transition-state theory on ωB97M-V//r²SCAN+rVV10 run on Si₀.₅Ge₀.₅(100)-(2×1) slab with every dimer atom bonded to a single Cl, etch step (*Si)SiCl3 → *SiCl + SiCl2(g) (SiCl2 leaving; once the site has reacted with 2 HCl), A = 1.22 nm² per surface cell (remark: r2SCAN+rVV10 missed its lab check on barriers; includes the strain of a crowded layer; one random arrangement of the alloy) finished: log10(k/s⁻¹) for barrier crossing at 25 °C = -16.5, log10(k/s⁻¹) for barrier crossing at 250 °C = -3.8, log10(k/s⁻¹) for barrier crossing at 600 °C = 3.0
scalar-relativistic r²SCAN run on an isolated pair of neutral Ni and Ta atoms, lowest electronic state found, classical scattering by the repulsive part of the potential, Ni striking Ta at rest, by laboratory energy (remark: not checked against measurements) finished: nuclear stopping cross section at 132 eV = 193 eV Å², nuclear stopping cross section at 397 eV = 385 eV Å², nuclear stopping cross section at 1324 eV = 759 eV Å², nuclear stopping cross section at 3973 eV = 1280 eV Å²
PBE0-D3(BJ)/SMD//B3LYP-D4 run on the aqueous cleavage of the Si-O bond of SiF3-OSO2OH (a cluster model of SiO2 in sulfuric acid) by OH⁻, 3 further explicit waters, etchant at 1 mol/L, associative path (remark: this method missed its lab check; no saddle was found, so a constrained structure stands in for it; in ωB97M-V/SMD it lies below a neighboring minimum, so is no barrier from that side) finished: free energy of the Si–O bond-forming transition state TS1 relative to the isolated reactants at 25 °C = -135.2 kJ mol⁻¹
RPBE//rev-vdW-DF2 run on loss of one H atom from adsorbed CH₃N to the Ni/Si-terminated NiSi(111) surface, leaving CH₂N* and H* (remark: not checked against measurements) finished: reaction energy for separately adsorbed reactants and products = -0.15 eV
harmonic transition-state theory on r²SCAN+rVV10//rev-vdW-DF2 run on CH₃CH* dissociation into CH₃* and CH* on Mo(321) (remark: the same calculation in rev-vdW-DF2 missed its lab check on barriers) finished: log10 of the rate constant of the forward reaction in s⁻¹ at 200 °C = 4.8, log10 of the rate constant of the forward reaction in s⁻¹ at 300 °C = 6.2, log10 of the rate constant of the forward reaction in s⁻¹ at 400 °C = 7.3, common logarithm of the rate constant of the back reaction in s⁻¹ per site, at 300 °C and unit coverages = -3.4
r²SCAN-D4//ωB97X-D3(BJ) run on gas-phase ion-pair formation e⁻ + TeMe(CF3) → TeMe⁺ + CF3⁻ + e⁻ (remark: not checked against measurements) finished: 0 K thermochemical threshold energy = 8.90 eV
CCSD(T)//ωB97X-D3(BJ) run on Cl atom elimination upon electron attachment to isolated CuCl(C₂H₄) yielding Cu(C₂H₄)⁻ as fragments held weakly together (remark: not checked against measurements) finished: 0 K thermochemical threshold energy = 4.18 eV
ωB97M-V//ωB97X-D3(BJ) run on gaseous GeMe3(tBu), name: (tert-butyl)trimethylgermane (remark: not checked against measurements) finished: vertical ionization energy = 8.98 eV, ionization energy (adiabatic) = 7.97 eV
HSE06//r²SCAN+rVV10 run on HCl-exposed a-HfO₂ (initially 6.7 OH/nm²), HCl uptake 3.3 nm⁻², removal of one surface atom as H2O(g), A = 1.20 nm² per surface cell (remark: not checked against measurements; a rebuilt layer, which a real surface needn't reach; an upper bound; one patch of a glass that a learned potential made) finished: energy cost of removal at the easiest site found, with any ligands abstracted from the surface = 0.58 eV
r²SCAN+rVV10 run on hydroxylated monoclinic ZrO₂(1̄11) with 4.5 bridging OH nm⁻², reaction Ru(tmm)(CO)3 → Ru(tmm)(CO)2* + CO (Ru(tmm)(CO)3 = tricarbonyl(trimethylenemethane)ruthenium) at a full inhibitor layer of acetic acid (bound by AcOH + OH* → C2H3O2* + H2O; 4.5 per nm²), less one molecule per cell,, slab cell with a surface area of 1.33 nm² (remark: not checked against measurements) finished: ΔEr for forming the adsorbed products from the non-interacting reactants = 0.93 eV, overall energy change of reaction from isolated reactants to isolated products = 1.27 eV
RPBE run on the asymmetric 56.4° tilt grain boundary about [111], (-5 9 -4)/(-18 7 11) in fcc Cu (remark: not checked against measurements; a lower structure may exist; sensitive to the k-points; may depend on the cell's size) finished: γGB = 0.69 J/m2
optB88-vdW//rev-vdW-DF2 run on surface reaction C₂H₄(ads) + O(ads) → CH₂CH(ads) + OH(ads) on Ir(111) (remark: the same calculation in rev-vdW-DF2 missed its lab check) finished: reaction barrier referenced to the separately adsorbed reactants = 1.33 eV
rev-vdW-DF2 run on the reaction 1/2 [RhCl(PF3)2]2(g) + 1/4 Si2H6(g) → Rh(s) + 2 PF3(g) + 1/2 SiCl2(g) + 3/4 H2(g) (remark: this method missed its lab check, putting depositions too far uphill) finished: ΔE_elec of reaction = 0.93 eV, Gibbs reaction energy at 200 °C, all gases at 1 bar each = -1.08 eV, Gibbs reaction energy at 300 °C, all gases at 1 bar each = -1.46 eV, Gibbs reaction energy at 400 °C, all gases at 1 bar each = -1.83 eV
r²SCAN+rVV10 run on clean strained Si(001)-(2×1), ε∥ = +3.0%, reaction Ge2H6(g) → GeH3* + GeH3* (dissociative adsorption; the two halves go to facing atoms of two dimer rows) at whichever two nearby dimer atoms give the lowest path (bare Si and bare Si), lateral cell area of 2.51 nm² (remark: the path was followed in a higher electronic state) finished: zero-point energy correction to the reaction energy from the separated reactants to the product = 0.04 eV
r²SCAN molecular dynamics run on α-quartz SiO2(0001) with 9.7 geminal silanols per nm², then modified (added HF: 0.7 per nm²), recoil ejection of F from the surface, kick along the outward normal to the F atom, which has 1 F-Si bond to the surface and lies 2.44 Å below the highest atom, 1.44 nm² cell at 0 K, one trajectory after a recoil of 10.22 eV finished: PE gain (t = 5.39 fs) = 1.17 eV, PE gain (t = 11.33 fs) = 3.06 eV, PE gain (t = 16.97 fs) = 4.33 eV, PE gain (t = 25.81 fs) = 5.40 eV, PE gain (t = 34.54 fs) = 6.24 eV, PE gain (t = 45.2 fs) = 7.08 eV
r²SCAN ΔSCF on r²SCAN+rVV10 geometries run on bare Ru(0001) slab, Si atom (bonded to N and 3 C) of intact adsorbed SiMe3(NMe2), surface coverage 0.99 nm⁻² (remark: not checked against measurements; the hole is probably overscreened in this small cell) finished: core-level Si 2p3/2 binding-energy shift (relative to Si bonded to N and 3 C in gaseous SiMe3(NMe2), after adding the adsorbate-free surface's work function) = 0.34 eV, final-state (screening) part of the Si 2p3/2 shift (relative to Si bonded to N and 3 C in gaseous SiMe3(NMe2), after adding the adsorbate-free surface's work function) = -1.84 eV
RPBE run on the coincidence interface of Ru(0001) with O-terminated α-quartz SiO2(0001), matched at 13:4 surface cells, rotated by 13.9°, SiO2 strained by -0.9% and -0.9% (remark: the same calculation in r2SCAN missed its lab check; an idealized interface; the bare oxygen-rich face may have a lower form) finished: work of adhesion per unit area = 3.34 J/m2
PBE0-D3(BJ)//ωB97X-D3(BJ) run on the gas-phase dissociative ionization e⁻ + CuHF → CuF⁺ + H + 2 e⁻ (remark: not checked against measurements) finished: 0 K thermochemical threshold energy = 12.20 eV
r²SCAN+rVV10 run on otherwise H-covered AlN(0001)-2×2 with N adatoms, reaction NH2* + H* → NH3(g) (recombinative desorption) at an adatom and the nearest rest atom (N-H and Al-NH2), lateral cell size 1.00 nm² (remark: its k-points omit Γ, so the gap may be too wide) finished: slab ε_LUMO referenced to the vacuum level (after the step, any evolved gas removed) = -2.73 eV
ωB97M-V/SMD//B3LYP-D4 run on cleavage of the Si–C bond in Si(OH)₃-CH(SiH₃)₂ (model cluster for SiC or SiCO) by aqueous HF₂⁻, 3 added explicit waters, c(etchant) = 1 mol/L, along the associative path (remark: this method missed its lab check) finished: gas-phase electronic contribution to the activation free energy at 25 °C = -57.7 kJ mol⁻¹, implicit solvation term in ΔG‡ (25 °C) = 108.9 kJ mol⁻¹, zero-point correction to the Gibbs free energy barrier at 25 °C = 10.5 kJ mol⁻¹, thermal enthalpy contribution to the Gibbs free energy of activation at 25 °C = -2.2 kJ mol⁻¹, entropic barrier −TΔS‡ at 25 °C = 58.5 kJ mol⁻¹
DFT (r2SCAN) run on Re [P63/mmc], interstitial H, most stable site, H next to 6 Re finished: closest H-Re contact = 1.99 Å, separation of the hydrogen atom from the closest ideal H-neighboring rhenium lattice site = 1.95 Å
PBEsol ΔSCF on r²SCAN+rVV10 geometries run on clean (110) surface of NiAl, F atom (bonded to 2 Al of the surface; one of 2 alike) of reacted F2 (split into 2 × F (on Al)), surface coverage 1.08 nm⁻² (remark: its lab check passed, but had no case like this; other products may be lower) finished: F 1s binding energy (referenced to the Fermi level, calibrated to one measured line) = 684.98 eV
DFT (r2SCAN) run on a-InGaZnO₄ (cooling rate 270 K/ps), O atom (bonded to 2 Ga and 2 Zn; to 2 Ga and 1 Zn without the defect; 3.54 Å from the defect) at an O vacancy (charge 0; the missing O was bonded to 2 In, 1 Ga and 1 Zn; nearest metals Zn at 1.8 Å, In at 1.9 Å, In at 2.7 Å, Ga at 3.3 Å and Ga at 3.5 Å) (remark: not checked against measurements; a learned potential made the glass; includes a lasting rearrangement of the glass; with the core hole its sign may differ) finished: initial-state O 1s core-level shift (CLS) from the mean O binding energy in the defect-free film = 0.38 eV, initial-state O 1s core-level shift (CLS) from the same atom's binding energy in the pristine structure = 0.12 eV
transition-state theory on HSE06-D3(BJ)//r²SCAN+rVV10 run on β-Si3N4(0001) with 6.0 OH and 6.0 NH per nm², carrying the product of Mo(CO)6 → Mo(CO)5* + CO, H2 adsorbed, surface cell area 1.50 nm², p = 10 Pa (remark: not checked against measurements; the slab has a lower form) finished: log₁₀ of the equilibrium fractional surface coverage of the undissociated molecule at 250 °C, reactions excluded = -7.8
binary-encounter-Bethe (BEB) theory on Hartree-Fock orbitals with an ωB97M-V threshold run on gaseous AlMe3(PH3), name: trimethyl(phosphine)aluminium (remark: not checked against measurements) finished: total electron ionization (EI) cross-section maximum = 17.5 Å², electron energy at the ionization cross section maximum = 66 eV
r²SCAN with semicore states run on a-In–Ga–Zn–O with cation ratio In:Ga:Zn = 5:1:3, O atom (bonded to 1 In and 3 Zn at 1.91 to 2.12 Å), no defects, quench #1 (remark: such values missed their lab check; a learned potential made the glass) finished: nuclear quadrupole coupling constant C_Q of ¹⁷O = 2.12 MHz
ωB97M-V//r²SCAN+rVV10 run on MgCp2 adsorbed on Ge(100)-(2×1), with one Cl on each dimer atom, molecularly adsorbed at 0.78 per nm² (remark: not checked against measurements; at best metastable, as a reacted form is lower in r2SCAN+rVV10) finished: E_slab+ads − E_slab − E_ads,free = -0.55 eV
harmonic transition-state theory on optB88-vdW//rev-vdW-DF2 run on loss of one H atom from adsorbed Co(CH₂CHCH₂) to the Co/Si-terminated CoSi(100) surface, leaving Co(CH₂CHCH)* and H* (remark: the same calculation in rev-vdW-DF2 missed its lab check on barriers) finished: log10 of the rate constant of the forward reaction in s⁻¹ at 200 °C = 5.7, log10 of the rate constant of the forward reaction in s⁻¹ at 300 °C = 6.9, log10 of the rate constant of the forward reaction in s⁻¹ at 400 °C = 7.8, common logarithm of the rate constant of the back reaction in s⁻¹ per site, at 300 °C and unit coverages = 11.0
r²SCAN+rVV10 on rescaled PBEsol geometries run on cubic TiN [Fm3̄m, #225], type-B close-packed step edge with a triangular microfacet on the N-terminated (111) face, (332) vicinal, 13.8 Å terraces, step height 1 layer, no reconstruction, 2nd-lowest-energy edge termination (PBEsol, midpoint μ), min. CN = 2 at N, N excess 0.33 atoms/period vs bulk + terraces (remark: this method missed its lab check; a single point with large forces left, so relaxing it would change the energy; may include a rearrangement that the flat terrace's cell can't make; the unreconstructed terrace may be unstable against steps) finished: step formation energy per period at chemical potentials midway between the elemental limits = 2168 meV, step energy per unit length at chemical potentials midway between the pure-element limits = 724.1 meV/Å, step formation energy per period in the Ti-rich limit (μ_Ti of pure Ti) = 2850 meV, step formation energy per period in the N-rich limit (μ_N of pure N) = 1486 meV
PBE0-D3(BJ)/SMD//B3LYP-D4 run on Ge–Ge scission by HF in aqueous media (germanium modeled as the GeHF₂–GeH₃ cluster), 3 added explicit waters, c(etchant) = 1 mol/L, along the associative path (remark: this method missed its lab check; the vibrations don't confirm a saddle) finished: Gibbs free energy of TS2 (Ge–Ge bond cleavage) relative to the separated reactants at 25 °C = 162.0 kJ mol⁻¹
DD-r²SCAN run on GaN, germanium atom occupying a nitrogen lattice site, μ_tot(q = +2) = 3 μB, μ_tot(q = +1) = 2 μB, q = +1 in a metastable atomic configuration (remark: the carrier changes its orbital on the way; from an extrapolated curve; such barriers missed their lab check, and real ones can be far lower) finished: classical e⁻ capture barrier (CCD curve crossing, q_initial = +2) = 1.61 eV
PBE0-D3(BJ)/SMD//B3LYP-D4 with 12 explicit outer waters run on aqueous deprotonation step [Pd(OH)₃(H₂O)]⁻ → [Pd(OH)₄]²⁻ + H⁺ (remark: the same calculation in ωB97M-V/SMD missed its lab check; the method's mean absolute error on like measurements is 2.2 log units) finished: pK_a at 25 °C = 10.6